Calculated properties

bare wurtzite ZnO(10-10), ordered monolayer of the thiol C18H38S (R-SH → RS* + H*, R = octadecyl, H* on a surface anion), 3.98 molecules per nm², 2 per cell
functional: r2SCAN+rVV10 on rev-vdW-DF2 geometries
remark: this kind of calculation missed its lab check; such changes were mostly too negative
WF shift vs. uncoated substrate (flat-band vacuum-level step): -0.69 eV